When the F(O)–Sc(Hf) pair in HfZrO4 (Pc) (polar orthorhombic phase, Hf and Zr in alternate (001) planes, charge -2, on the O site with 2 Zr at 2.04 to 2.16 Å and 1 Hf at 2.13 Å, atom: Zr with 6 O at 2.10 to 2.24 Å and 1 F at 2.20 Å, 2.2 Å from the defect) is calculated with HSE06 ΔSCF on r²SCAN geometries (remark: such values missed their lab check, which had only other elements), the Zr 3d core-level shift (CLS) referenced to the ideal bulk crystal is -2.24 eV.

When the Al(La)–Zr(La) pair in A-La2O3 (charge +1, atom: Zr with 6 O at 2.11 to 2.22 Å, part of the defect) is calculated with r²SCAN ΔSCF (remark: such values missed their lab check, which had only other elements), the Zr 3d binding energy minus that of zirconium substituting for lanthanum in charge state +1 is 0.00 eV, the initial-state contribution to the Zr 3d core-level shift relative to substitutional Zr on the La site in charge state +1 is -0.10 eV and the Zr 3d XPS shift due to final-state effects (referenced to zirconium substituting for lanthanum in the +1 charge state) is 0.10 eV.

When a Zr atom (bonded to 7 O at 1.99 to 2.35 Å; 2.0 Å from the defect's centre; 2.4 Å into the amorphous ZrO2 from the interface) at an O vacancy (charge +2; 4.2 Å into the amorphous ZrO2 from the interface) in a stack of a-ZrO2 on a-Al2O3 is calculated with r²SCAN ΔSCF on HSE06 geometries (remark: atoms' shifts narrowly missed their lab check; one small model of the interface; includes a wider rearrangement of the stack; atoms move off their sites), the Zr 3d XPS peak shift toward higher binding energy from the average position inside the amorphous ZrO2 before the defect is introduced is 0.58 eV.

We ran PBEsol ΔSCF on HSE06 geometries on a Zr atom (bonded to 1 H at 1.81 Å and 5 O at 2.06 to 2.31 Å; bonded to the added H; 1.0 Å into the amorphous ZrO2 from the interface) at interstitial H (charge -1; 0.4 Å into the amorphous SiO2 from the interface) in a stack of amorphous ZrO2 on amorphous SiO2 (remark: atoms' shifts narrowly missed their lab check; one small model of the interface; includes a wider rearrangement of the stack) and found that its Zr 3d XPS peak shift toward higher binding energy from the average position inside the amorphous ZrO2 before the defect is introduced is -0.36 eV, its initial-state contribution to the Zr 3d core-level shift relative to the mean line position inside defect-free amorphous ZrO2 is -0.42 eV and its final-state relaxation component of the zirconium 3d photoemission shift from the average line inside the amorphous ZrO2 before the defect is introduced is 0.06 eV.

When Cl on O's site next to Y on Zr's site in monoclinic ZrO2 (P21/c) (charge 0, on the O site with 3 Zr at 2.05 to 2.16 Å, atom: Zr with 6 O at 2.05 to 2.28 Å and 1 Cl at 2.44 Å, 2.4 Å from the defect) is calculated with PBEsol ΔSCF on r²SCAN geometries (remark: such values missed their lab check, which had only other elements), the Zr 3d core-level shift (CLS) referenced to the ideal bulk crystal is 0.01 eV.

When a Zr atom (bonded to 6 O at 2.05 to 2.38 Å; 2.1 Å from the defect's centre; 4.9 Å into the amorphous Hf0.5Zr0.5O2 from the other interface) at an O vacancy (charge -2; 5.6 Å into the amorphous Hf0.5Zr0.5O2 from the interface) in a stack of amorphous Hf0.5Zr0.5O2 on amorphous SiO2 is calculated with r²SCAN ΔSCF on HSE06 geometries (remark: atoms' shifts narrowly missed their lab check; one small model of the interface; includes a wider rearrangement of the stack), the Zr 3d XPS peak shift toward higher binding energy from the average position inside the amorphous Hf0.5Zr0.5O2 before the defect is introduced is -2.18 eV.

When a Zr atom (bonded to 4 O at 1.99 to 2.34 Å and 1 N at 2.11 Å; bonded to the added N; 2.3 Å into the orthorhombic Hf0.5Zr0.5O2 from the electrode's outer plane that the polarization points away from) at N on O's site (1.8 Å into the orthorhombic Hf0.5Zr0.5O2 from the electrode's outer plane that the polarization points away from) in a stack of W(001)/o-Hf0.5Zr0.5O2/W(001) capacitor is calculated with r²SCAN ΔSCF (remark: atoms' shifts narrowly missed their lab check; one small model of the interface; without the defect, a final state screened by an electron from the metal, up to 1 eV under the poorly screened one; a final state screened by an electron from the metal, up to 1 eV under the poorly screened one), the Zr 3d core-level shift relative to the same atom in the defect-free structure is 0.46 eV.

We ran r²SCAN ΔSCF on the Si(Al)–Zr(Al) pair in alpha-Al2O3 (charge 0, atom: Zr with 6 O at 2.04 to 2.18 Å and 1 Si at 2.52 Å, part of the defect) (remark: such values missed their lab check, which had only other elements) and found that its Zr 3d binding energy minus that of zirconium substituting for aluminum in charge state +1 is -2.60 eV, its initial-state contribution to the Zr 3d core-level shift relative to substitutional Zr on the Al site in charge state +1 is -2.27 eV and its Zr 3d XPS shift due to final-state effects (referenced to zirconium substituting for aluminum in the +1 charge state) is -0.33 eV.